Computed values

Boltzmann equation in r²SCAN predicts that Na2O [Fm-3m] (temperature: 300) has a κ$_{l}$,avg at room temperature (r²SCAN) of 9.94 W m⁻¹ K⁻¹, a r2SCAN BTE phonon thermal conductivity κ$_{ph}$ in the direction of poorest heat conduction at room temperature of 9.94 W m⁻¹ K⁻¹, a ratio of κ$_{L}$ in the most conductive direction to that in the least conductive at room temperature (Boltzmann transport, r²SCAN) of 1.00, a mean ratio of phonon line width to phonon frequency at room temperature (DFT-BTE, r2SCAN) of 4.60 % and a proportion of κ$_{L}$ due to wave-like phonon tunnelling at room temperature (Boltzmann equation, r2SCAN) of 3.00 %. DFT (r2SCAN) gives MgAl3ZrN5 [R3m] a bulk modulus of 194 GPa. DFT (r2SCAN) predicts that Fe2CoRh [Fm-3m] has a highest magnetic moment on any atom of 3.28 μ_B, a magnetisation μ$_{0M}$ of 2.16 T, a magnitude of the spin polarisation P at the Fermi energy of 57 % and an energy of the lowest non-ferromagnetic order relative to the ferromagnetic state of 251 meV per magnetic atom. DFT (r2SCAN) gives the (01$\bar{1}$2) facet of rhombohedral Zn(OH)$_{2}$·H$_{2}$O [R3] a γ$_{surf}$ of 0.31 J/m^2. r²SCAN+rVV10 predicts that trigonal AgO$_{2}$ [P$\bar{3}$m1] has an atomic volume of 11.3 Å^3/atom. DFT (PBEsol) predicts that cubic AcMg$_{2}$In [Fm$\bar{3}$m] has an elastic shear modulus of 14 GPa and a Young's modulus (Y) of 38 GPa. r²SCAN+D4 predicts that the (110) facet of tetragonal HfCu [P4/nmm] has a γ$_{surf}$ of 2.04 J/m^2. DFT (r2SCAN) gives tetragonal CaTiAu$_{2}$Sn$_{2}$ [I$\bar{4}$2d] a bulk modulus of 89 GPa.